{"compound": "film of P63/mmc magnesium(0001) on C2/c Ba2ZnO3(010)", "method": "r²SCAN+rVV10", "minimum distance across the interface d_min [Å]": 3.66, "interface dipole [eV]": 1.26}
{"compound": "LiNi4Cd8", "space_group": "I4/mmm", "system": "(310) surface, no spin", "method": "r²SCAN", "γ_surf [J m-2]": 1.03}
{"compound": "film of P6/mmm hafnium diboride (10-11) on F-43m copper(I) chloride (110)", "method": "r²SCAN+rVV10", "remark": "this method failed a lab check: work of separation", "work of interfacial separation [J m-2]": 1.44}
{"compound": "β-Ga2O3/β-Al0.75Ga1.25O3 on β-Ga2O3(001)", "method": "a dielectric-dependent hybrid+SOC", "remark": "this method failed a lab check: barrier for holes", "VBO (β-Ga2O3 relative to β-Al0.75Ga1.25O3) [eV]": 0.0398}
{"compound": "P42/mnm CoGa3(100) on F-43m InP(110)", "method": "r²SCAN+rVV10", "minimum distance across the interface d_min [Å]": 2.32, "interface dipole [eV]": -0.348}
{"compound": "L12 TiAl3", "space_group": "Pm-3m", "method": "r²SCAN", "shear modulus [GPa]": 79, "E [GPa]": 194, "experimental value": "TiAl3 (tI8, I4/mmm): shear modulus = 93 GPa (polycrystal, average of single-crystal constants); TiAl3 (I4/mmm): Young's modulus = 215 GPa"}
{"compound": "junction between β-Al0.25Ga1.75O3 and β-Al0.75In0.5Ga0.75O3, (010) orientation, at the in-plane lattice constant of β-Al0.25Ga1.75O3", "method": "a dielectric-dependent hybrid+SOC", "remark": "this method failed a lab check: barrier for holes", "VBO (β-Al0.25Ga1.75O3 relative to β-Al0.75In0.5Ga0.75O3) [eV]": -0.0500}
{"compound": "film of P42/nmc Nb4O5(100) on P3121 gallium phosphate (10-12)", "method": "r²SCAN+rVV10", "minimum distance across the interface d_min [Å]": 1.99, "interface dipole [eV]": -1.82}
{"compound": "P4mm barium titanate (110)/Fm-3m magnesium silicide (110) interface, coincidence cell 3", "method": "r²SCAN+rVV10 with HSE06 band edges", "VBO (BaTiO3 relative to Mg2Si) [eV]": -3.22, "CBO (BaTiO3 relative to Mg2Si) [eV]": -0.473}
{"compound": "film of Cmcm zirconium digermanide (010) on P63/mmc Ti2AlN(0001)", "method": "r²SCAN+rVV10", "minimum distance across the interface d_min [Å]": 2.62}
{"compound": "Al0.9375Ga0.0625As0.1875P0.8125/Al0.5Ga0.5P on GaP(001)", "method": "HSE06+SOC", "CBO (Al0.5Ga0.5P relative to Al0.9375Ga0.0625As0.1875P0.8125) [eV]": 0.274, "VBO (Al0.9375Ga0.0625As0.1875P0.8125 relative to Al0.5Ga0.5P) [eV]": -0.0879, "calculated energy gap of Al0.9375Ga0.0625As0.1875P0.8125 [eV]": 2.03, "calculated energy gap of Al0.5Ga0.5P [eV]": 2.21}
{"compound": "Nb2CP", "space_group": "P63/mmc", "system": "(10-12) surface", "method": "PBEsol", "γ_surf [J m-2]": 2.37}
{"compound": "Pm-3n Nb3Pt(100) on Cmce Bi2TeO6(010)", "method": "r²SCAN+rVV10 with HSE06 band edges", "remark": "this method failed a lab check: a barrier's change between two metals on one substrate", "barrier height ΦBn [eV]": 0.730, "barrier height ΦBp [eV]": 2.24}
{"compound": "film of P-4m2 CdZnTe2(100) [zincblende (110)] on P213 iron monosilicide (100), coincidence cell 4", "method": "r²SCAN+rVV10", "work of interfacial separation [J m-2]": 1.15, "minimum distance across the interface d_min [Å]": 2.43, "interface dipole [eV]": 0.127}
{"compound": "Fm-3m ceria(111)/R-3m GST124(0001) interface", "method": "r²SCAN+rVV10 with HSE06 band edges", "VBO (CeO2 relative to GeSb2Te4) [eV]": -2.72, "CBO (CeO2 relative to GeSb2Te4) [eV]": 0.531}
{"compound": "F-43m AlAs(110) on F-43m InP(110)", "method": "r²SCAN+rVV10 with HSE06 band edges", "VBO (AlAs relative to InP) [eV]": -0.204, "CBO (AlAs relative to InP) [eV]": 0.394}
{"compound": "junction between zinc telluride and Zn0.4375Mg0.5625Te, (001) orientation, at the in-plane lattice constant of ZnTe", "method": "HSE06+SOC", "CBO (Zn0.4375Mg0.5625Te relative to ZnTe) [eV]": 0.127, "VBO (ZnTe relative to Zn0.4375Mg0.5625Te) [eV]": 0.365, "calculated energy gap of ZnTe [eV]": 1.99, "calculated energy gap of Zn0.4375Mg0.5625Te [eV]": 2.48}
{"compound": "Pm-3m HoMg(100) contact to I-42d CaGeN2(001)", "method": "r²SCAN+rVV10 with HSE06 band edges", "remark": "this method failed a lab check: a barrier's change between two metals on one substrate; 4f levels left out", "barrier height ΦBn [eV]": 1.27, "barrier height ΦBp [eV]": 2.74}
{"compound": "P31c silicon nitride (10-10)/P21/c strontium metaniobate (010) interface", "method": "r²SCAN+rVV10 with HSE06 band edges", "VBO (Si3N4 relative to SrNb2O6) [eV]": 0.748, "CBO (Si3N4 relative to SrNb2O6) [eV]": 2.38}
{"compound": "film of Cmcm YGe(111) on I4/mmm Ca4As2O(001)", "method": "r²SCAN+rVV10", "minimum distance across the interface d_min [Å]": 2.80, "interface dipole [eV]": 1.16}
{"compound": "film of Pn-3m SiC2N4(111) on P-3m1 hafnium disulfide (0001)", "method": "r²SCAN+rVV10", "work of interfacial separation [J m-2]": 0.672, "minimum distance across the interface d_min [Å]": 2.05, "interface dipole [eV]": -0.716}
{"compound": "film of Pnma dinickel silicide (101) on Pnma dicobalt silicide (101), coincidence cell 2", "method": "r²SCAN+rVV10", "work of interfacial separation [J m-2]": 5.60, "minimum distance across the interface d_min [Å]": 2.25, "contact potential [eV]": 0.0188}
{"compound": "film of P21/m zirconium tritelluride (001) on P63/m Nb3Se4(10-10)", "method": "r²SCAN+rVV10", "work of interfacial separation [J m-2]": 0.928, "minimum distance across the interface d_min [Å]": 2.77, "contact potential [eV]": 1.50}
{"compound": "In0.375Ga0.625As/In0.125Al0.4375Ga0.4375As on In0.375Al0.625As(001)", "method": "HSE06+SOC", "CBO (In0.125Al0.4375Ga0.4375As relative to In0.375Ga0.625As) [eV]": 0.556, "VBO (In0.375Ga0.625As relative to In0.125Al0.4375Ga0.4375As) [eV]": 0.171, "calculated energy gap of In0.375Ga0.625As [eV]": 0.726, "calculated energy gap of In0.125Al0.4375Ga0.4375As [eV]": 1.45}
{"compound": "Fddd silver sulfate (011)/Fd-3m zinc gallate (110) interface", "method": "r²SCAN+rVV10 with HSE06 band edges", "VBO (Ag2SO4 relative to ZnGa2O4) [eV]": 1.19, "CBO (Ag2SO4 relative to ZnGa2O4) [eV]": -0.0669}
{"compound": "film of Pm-3m ScPt3(111) on Pm-3m NbIr3(111)", "method": "r²SCAN+rVV10", "work of interfacial separation [J m-2]": 5.41, "minimum distance across the interface d_min [Å]": 2.75, "contact potential [eV]": -0.379}
{"compound": "bismuth oxychloride/tungsten diselenide van der Waals heterostructure", "method": "r²SCAN+rVV10 with HSE06 band edges", "remark": "this method failed a lab check: barrier for holes", "VBO (WSe2 relative to BiOCl) [eV]": 2.93}
{"compound": "film of P4/mmm CoPt(100) on R-3m MgAl2Se4(0001)", "method": "r²SCAN+rVV10", "remark": "this method failed a lab check: work of separation", "work of interfacial separation [J m-2]": 0.851}
{"compound": "film of Fm-3m lanthanum monoselenide (100) on Fm-3m gold(100)", "method": "r²SCAN+rVV10", "work of interfacial separation [J m-2]": 1.91, "minimum distance across the interface d_min [Å]": 2.91, "contact potential [eV]": -2.81}
{"compound": "film of Fdd2 Y3Ge5(011) on P-421m barium tritelluride (001)", "method": "r²SCAN+rVV10", "minimum distance across the interface d_min [Å]": 2.62, "interface dipole [eV]": -0.790}
{"compound": "film of Fm-3m aluminum(111) on P6/mmm titanium diboride (10-11), coincidence cell 2", "method": "r²SCAN+rVV10", "work of interfacial separation [J m-2]": 2.71, "minimum distance across the interface d_min [Å]": 2.17, "contact potential [eV]": -0.477}
{"compound": "WFeB", "space_group": "Pnma, no. 62", "system": "(013) face", "method": "r²SCAN", "electron work function [eV]": 4.71}